Q: What does PBEsol give for LaScFe4 in F-43m (+3% uniaxial strain along [001], other dimensions held)?
A: The mean nearest-neighbour distance is 2.640 Å, the shortest center-to-vertex distance in the Fe coordination polyhedron is 2.487 Å and the longest Fe–X distance (X = first-shell neighbor) is 2.559 Å.

Task: estimate the PBE result for TiPtPd2Si4 (titanium platinum palladium silicide) in Pm (sheared by +4.5% between the [010] and [001] axes).
Answer: mean nearest-neighbour distance 2.485 Å, shortest center-to-vertex distance in the Si coordination polyhedron 2.465 Å and longest Si–X distance (X = first-shell neighbor) 2.797 Å

Task: estimate the PBEsol result for La8Te in P-62m (+1.5% shear strain between [11-20] and [1-100]).
Answer: mean nearest-neighbour distance 3.371 Å, shortest center-to-vertex distance in the Te coordination polyhedron 3.221 Å and longest Te–X distance (X = first-shell neighbor) 3.828 Å

Q: What does r²SCAN give for TiMoN (titanium molybdenum nitride) in I-4m2 (same cell size and shape as WMoN)?
A: The mean nearest-neighbour distance is 2.085 Å and the mean distance between the titanium site and the 3 closest atoms is 2.122 Å.

Q: What does PBE give for ZnIn4GeN6 in Cm (same cell size and shape as ZnIn4SiN6)?
A: The mean nearest-neighbour distance is 1.994 Å and the mean distance between the germanium site and the 4 closest atoms is 1.884 Å.

Task: estimate the PBEsol result for Co3Pd intermetallic in C2/m ((001) biaxial strain, ε_∥ = +1.5%, ε_⊥ = 0).
Answer: mean nearest-neighbour distance 2.454 Å, shortest center-to-vertex distance in the Co coordination polyhedron 2.409 Å and longest Co–X distance (X = first-shell neighbor) 2.768 Å

Q: What does PBE give for MgNiO2 (magnesium nickel oxide) in Fd-3m (same cell size and shape as FeNiO2)?
A: The mean nearest-neighbour distance is 2.117 Å and the mean distance between the magnesium site and the 6 closest atoms is 2.113 Å.

Q: What does PBEsol give for SrPd2Ge2 (strontium palladium germanide) in I4/mmm (same cell size and shape as SrNi2Ge2)?
A: The mean nearest-neighbour distance is 2.592 Å and the mean distance between the palladium site and the 4 closest atoms is 2.447 Å.

Q: What does PBEsol give for a 2D sheet of MnFeP2Se6 (remark: doubtful: the run may have ended in a false, metastable or unconverged electronic or spin state)?
A: The mean nearest-neighbour distance is 2.293 Å and the lattice constant a is 6.181 Å.

Q: What does PBEsol give for a 2D sheet of CrPCl (ε_yy = +3%, other strain components zero, y in-plane and ⊥ shortest lattice vector)?
A: The mean nearest-neighbour distance is 2.341 Å, the thickness excluding van der Waals radii is 2.526 Å, the shortest center-to-vertex distance in the P coordination polyhedron is 2.251 Å and the longest P–X distance (X = first-shell neighbor) is 2.264 Å.

Q: What does PBE give for Ti4C3N in R-3m (-3% biaxial strain in the (0001) plane, other dimensions held)?
A: The mean nearest-neighbour distance is 2.100 Å, the shortest center-to-vertex distance in the C coordination polyhedron is 2.086 Å and the longest C–X distance (X = first-shell neighbor) is 2.136 Å.

Q: What does PBEsol give for a sheet of Sb2Te3 (-1.5% biaxial strain in its plane)?
A: The mean nearest-neighbour distance is 2.999 Å, the thickness excluding van der Waals radii is 7.457 Å, the shortest center-to-vertex distance in the Sb coordination polyhedron is 2.967 Å and the longest Sb–X distance (X = first-shell neighbor) is 3.129 Å.

Task: estimate the PBEsol result for GeSi5C5Sn in Cm (sheared by +2.4% between the [100] and [010] axes).
Answer: mean nearest-neighbour distance 1.959 Å, shortest center-to-vertex distance in the C coordination polyhedron 1.881 Å and longest C–X distance (X = first-shell neighbor) 2.215 Å

Q: What does r²SCAN give for BaTiTe3 in P63/mmc (+2% biaxial strain in the (0001) plane, other dimensions held)?
A: The mean nearest-neighbour distance is 3.010 Å, the shortest center-to-vertex distance in the Te coordination polyhedron is 2.789 Å and the longest Te–X distance (X = first-shell neighbor) is 2.789 Å.

Q: What does PBE give for CoFe intermetallic in Amm2 (ε = -1.5% along [001], all other strain components zero)?
A: The mean nearest-neighbour distance is 2.413 Å, the shortest center-to-vertex distance in the Fe coordination polyhedron is 2.406 Å and the longest Fe–X distance (X = first-shell neighbor) is 2.457 Å.

Q: What does r²SCAN give for Lu2YSc3O9 in P3m1 (+3% biaxial strain in the (0001) plane, other dimensions held)?
A: The mean nearest-neighbour distance is 2.216 Å, the shortest center-to-vertex distance in the Y coordination polyhedron is 2.201 Å and the longest Y–X distance (X = first-shell neighbor) is 2.201 Å.

Q: What does LDA give for RhCo3Ni4Al8 in P4/mmm (+2.25% shear strain between [110] and [001])?
A: The mean nearest-neighbour distance is 2.421 Å, the shortest center-to-vertex distance in the Rh coordination polyhedron is 2.513 Å and the longest Rh–X distance (X = first-shell neighbor) is 2.983 Å.

Task: estimate the LDA result for a 2D sheet of Ge3SSe5.
Answer: mean nearest-neighbour distance 2.481 Å, thickness excluding van der Waals radii 3.038 Å, lattice constant a 3.492 Å, lattice constant b 18.26 Å and mean distance between the germanium site and the 6 closest atoms 2.510 Å

Q: What does PBEsol give for Hf2CN in R-3m ((0001) biaxial strain, ε_∥ = +1%, ε_⊥ = 0)?
A: The mean nearest-neighbour distance is 2.268 Å, the shortest center-to-vertex distance in the C coordination polyhedron is 2.260 Å and the longest C–X distance (X = first-shell neighbor) is 2.317 Å.

Q: What does PBEsol give for rutile-type ZrO2 in P42/mnm (+3.6% biaxial strain in the (001) plane, other dimensions held)?
A: The mean nearest-neighbour distance is 2.123 Å, the shortest center-to-vertex distance in the O coordination polyhedron is 2.123 Å and the longest O–X distance (X = first-shell neighbor) is 2.185 Å.

Q: What does PBEsol give for Pb2ZrHfO6 (lead zirconium hafnium oxide) in Pmm2 (same cell size and shape as Pb2ZrTiO6)?
A: The mean nearest-neighbour distance is 2.098 Å and the mean distance between the hafnium site and the 5 closest atoms is 2.013 Å.

Task: estimate the PBEsol result for WPtTe4 in P-3m1 (on the lattice of CrPtTe4).
Answer: mean nearest-neighbour distance 2.715 Å and mean distance between the tungsten site and the 6 closest atoms 2.767 Å

Q: What does PBEsol give for NaMgAs in P4/nmm (-2.25% biaxial strain in the (001) plane, other dimensions held)?
A: The mean nearest-neighbour distance is 2.755 Å, the shortest center-to-vertex distance in the Na coordination polyhedron is 2.940 Å and the longest Na–X distance (X = first-shell neighbor) is 3.582 Å.

Q: What does r²SCAN give for a sheet of WMoSe4 (+2% biaxial strain in its plane)?
A: The mean nearest-neighbour distance is 2.545 Å, the thickness excluding van der Waals radii is 3.276 Å, the shortest center-to-vertex distance in the Se coordination polyhedron is 2.542 Å and the longest Se–X distance (X = first-shell neighbor) is 2.556 Å.

Task: estimate the PBEsol result for Sc2Ti2O7 (scandium titanium oxide) in Fd-3m (remark: doubtful).
Answer: mean nearest-neighbour distance 1.980 Å, lattice constant a 9.770 Å and mean distance between the scandium site and the 8 closest atoms 2.285 Å

Q: What does PBEsol give for alpha-titanium ((0001) biaxial strain, ε_∥ = +2.4%, ε_⊥ = 0)?
A: The mean nearest-neighbour distance is 2.859 Å, the shortest center-to-vertex distance in the Ti coordination polyhedron is 2.859 Å and the longest Ti–X distance (X = first-shell neighbor) is 2.966 Å.

Q: What does PBEsol give for In3GaAl2N6 (indium gallium aluminum nitride) in Cm ((001) biaxial strain, ε_∥ = +2.4%, ε_⊥ = 0)?
A: The mean nearest-neighbour distance is 2.009 Å, the shortest center-to-vertex distance in the In coordination polyhedron is 2.113 Å and the longest In–X distance (X = first-shell neighbor) is 2.231 Å.

Task: estimate the PBE result for gallium(III) antimonide (GaSb) in F-43m (same cell size and shape as InSb).
Answer: mean nearest-neighbour distance 2.876 Å and mean distance between the gallium site and the 4 closest atoms 2.876 Å

Task: estimate the PBEsol result for Ga3AlN4 (gallium aluminum nitride) in Amm2 (ε = +2% along [010], all other strain components zero).
Answer: mean nearest-neighbour distance 1.932 Å, shortest center-to-vertex distance in the Al coordination polyhedron 1.913 Å and longest Al–X distance (X = first-shell neighbor) 1.917 Å

Task: estimate the PBE+D3(BJ) result for W3MoS4Se4 in Cm (sheared by +1.5% between the [001] and [010] axes).
Answer: mean nearest-neighbour distance 2.443 Å, shortest center-to-vertex distance in the Se coordination polyhedron 2.519 Å and longest Se–X distance (X = first-shell neighbor) 2.539 Å

Task: estimate the r²SCAN result for InZnSiN3 in Cc ((001) biaxial strain, ε_∥ = +2.4%, ε_⊥ = 0).
Answer: mean nearest-neighbour distance 1.873 Å, shortest center-to-vertex distance in the In coordination polyhedron 2.152 Å and longest In–X distance (X = first-shell neighbor) 2.220 Å

Q: What does PBE give for Sc2CaS4 in I41/amd (on the lattice of Lu2CaS4)?
A: The mean nearest-neighbour distance is 2.681 Å and the mean distance between the scandium site and the 6 closest atoms is 2.669 Å.